DFT results

Formula & System & Functional & Remark & Result \\
\hline
thermal ALD of IrAl on Al/Ir-terminated IrAl(110) using Ir(CH$_{2}$CHCH$_{2}$)$_{3}$, Al(CH$_{3}$)$_{3}$ and H$_{2}$ in sequence & doses: 10 Pa for 2 s then 100 Pa for 10 s then 100 Pa for 10 s, with 5 s purges & a mean-field microkinetic model on RPBE//rev-vdW-DF2 (worse than guessing on published processes) & this model missed its lab check; the model has no sink for the precursor's carbon, so any that stays limits growth; the cycles deposit an excess of the co-reactant's metal, with solid C favoured & net GPC (Al, 400 °C) 1.6 atoms/nm²; net GPC (Ir, 400 °C) 0.00 atoms/nm² \\
the aqueous oxidation of the Si-Si bond of Si(OH)3-SiH3 (a cluster model of silicon) by Cl2 & 3 further explicit waters, etchant at 1 mol/L, one-step oxidation & LC-ωPBE-D3(BJ)/SMD//B3LYP-D4 & this method missed its lab check; the change with temperature is unreliable & decadic logarithm of the Eyring–Polanyi rate per bond in s⁻¹ at 80 °C with etchant at 1 mol dm⁻³ -3.2 \\
H-containing amorphous SiOCN (11 at.% H, simulated as Si$_{40}$O$_{40}$N$_{18}$C$_{10}$H$_{14}$) & reaction Si-C + NH3 → Si-NH2 + H-C of one molecule with one Si-C bond, mean over 3 typical bonds & PBE0-D3(BJ) on r2SCAN+rVV10 geometries & barely checked against measurements; the glass is a bond-switching model; probably about 0.2 eV too low, to judge by coupled cluster on molecules; at some sites it includes the molecule's move from another atom, where it may react more easily & E$_{TS}$ − E(lowest state of the molecule beside the bond) 2.63 eV \\
amorphous In-Ga oxide (In:Ga = 1:1) & O atom (bonded to 2 In and 1 Ga; 2.91 Å from the defect) at an O vacancy (charge +2; the missing O was bonded to 3 In and 1 Ga; nearest metals Ga at 2.0 Å, In at 2.3 Å, In at 2.5 Å, In at 2.7 Å and In at 3.3 Å) & LAK on r2SCAN geometries & such values missed their lab check; a learned potential made the glass & ¹⁷O quadrupole coupling C_Q (eQV_zz/h) 4.82 MHz \\